First-principles data

* La2YAlO6 [I4/m]: MACE-MPA-0 (machine-learned potential) lowest ω_opt(Γ) (< 0 if imaginary) -149.6 cm-1